DFT results

Compound	Symmetry	System	Method	Result
Pt3Ag2Cu	P-3m1, no. 164	-	r2SCAN+rVV10	density of electronic states g(E) within roughly 0.2 eV on either side of the Fermi level 0.387 states/eV per atom
MgLa2Y	P4/mmm	-	DFT-LDA	density of electronic states g(E) within roughly 0.2 eV on either side of the Fermi level 1.138 states/eV per atom; average Fermi velocity 3.121 10⁵ m/s
MgCu2Ga	P4/mmm	-	DFT-LDA	density of electronic states g(E) within roughly 0.2 eV on either side of the Fermi level 0.276 states/eV per atom; average Fermi velocity 10.73 10⁵ m/s
MgPt2In	I4/mmm	+3% biaxial strain in the (001) plane, other dimensions held	DFT-LDA	density of electronic states g(E) within roughly 0.2 eV on either side of the Fermi level 0.351 states/eV per atom; average Fermi velocity 7.645 10⁵ m/s; elastic strain energy 30.33 meV/atom; mean in-plane normal stress in the tension-positive convention 9.352 GPa
Y2Pd4SnSi3	Amm2, no. 38	-	DFT (PBEsol)	density of electronic states g(E) within roughly 0.2 eV on either side of the Fermi level 0.451 states/eV per atom; Voigt–Reuss–Hill shear modulus 40.78 GPa; VRH-averaged elastic modulus E 110.8 GPa; Poisson's ratio (Voigt–Reuss–Hill average) 0.359; polycrystalline longitudinal sound velocity 4.964 km s⁻¹; v_t (polycrystal) 2.330 km s⁻¹
BaMgPd2Zn2	P-3m1	+1% biaxial strain in the (11-20) plane, other dimensions held	r2SCAN+SOC	density of electronic states g(E) within roughly 0.2 eV on either side of the Fermi level 0.412 states/eV per atom; elastic strain energy 1.584 meV/atom; mean in-plane normal stress in the tension-positive convention 1.192 GPa
Mo3Ru	Immm, no. 71	-	DFT (PBEsol)	density of electronic states g(E) within roughly 0.2 eV on either side of the Fermi level 0.935 states/eV per atom; average Fermi velocity 4.189 10⁵ m/s; isotropically averaged Drude plasma energy 6.230 eV; orientationally averaged ρλ figure of merit 6.742 10⁻¹⁶ Ω m²
Ca2AgMg	Amm2, no. 38	-	MS-PBEl	density of electronic states g(E) within roughly 0.2 eV on either side of the Fermi level 0.704 states/eV per atom; average Fermi velocity 5.387 10⁵ m/s
Sc3Pt2In	P4/mmm, no. 123	-	DFT (PBEsol)	density of electronic states g(E) within roughly 0.2 eV on either side of the Fermi level 0.702 states/eV per atom; isotropically averaged Drude plasma energy 5.145 eV; in-plane Drude plasma frequency 5.357 eV; Drude plasma energy ħω_p along the c axis 4.692 eV; orientationally averaged ρλ figure of merit 10.37 10⁻¹⁶ Ω m²; product of resistivity and electron mean free path in the ab plane 9.772 10⁻¹⁶ Ω m²
Pd5Zn	P-62m	-	mBEEF	density of electronic states g(E) within roughly 0.2 eV on either side of the Fermi level 1.392 states/eV per atom
Mg2WCu3	P4/mmm, no. 123	-	WC	density of electronic states g(E) within roughly 0.2 eV on either side of the Fermi level 0.406 states/eV per atom
PdPtSe2	Pmmm	on the lattice of PdPtS2	r2SCAN meta-GGA	density of electronic states g(E) within roughly 0.2 eV on either side of the Fermi level 0.041 states/eV per atom
Ag2CuSbTe4	I-42m, no. 121	-1% [100] uniaxial strain	r2SCAN meta-GGA	density of electronic states g(E) within roughly 0.2 eV on either side of the Fermi level 0.355 states/eV per atom; elastic strain energy 0.231 meV/atom; uniaxial stress σ (positive in tension) -0.231 GPa
FeNiP	P-62m	-	HSE06 hybrid DFT	density of electronic states g(E) within roughly 0.2 eV on either side of the Fermi level 0.208 states/eV per atom; degree of spin polarisation around E_F 40.96 %; highest spin moment of any atom 3.212 μ_B
CaLaZn3In	P3m1	on the lattice of BaLaZn3In	HSE06 hybrid DFT	density of electronic states g(E) within roughly 0.2 eV on either side of the Fermi level 0.531 states/eV per atom
Hf2PbC	P63/mmc	+1.5% biaxial strain in the (0001) plane	HSE06 hybrid DFT	density of electronic states g(E) within roughly 0.2 eV on either side of the Fermi level 0.319 states/eV per atom; elastic strain energy 7.900 meV/atom; mean in-plane normal stress in the tension-positive convention 4.553 GPa